Calculated properties

When a Ga atom (bonded to 5 O; 3.97 Å from the defect) at an O vacancy holding one H (charge +1; as H on metal; the missing O was bonded to 1 In and 2 Ga; nearest metals Ga at 1.9 Å, In at 2.5 Å, Ga at 2.9 Å, Ga at 2.9 Å and Ga at 3.3 Å) in amorphous In-Ga-Zn oxide (In:Ga:Zn = 1:4:1) is calculated with r2SCAN meta-GGA (remark: not checked against measurements; a learned potential made the glass; without the cell's charged background, about 0.2 eV higher per unit of positive charge; with the core hole its sign may differ), the initial-state Ga 1s binding-energy shift (relative to its element's mean in the defect-free film) is -0.17 eV and the initial-state Ga 1s binding-energy shift (relative to the same atom without the defect) is -0.01 eV.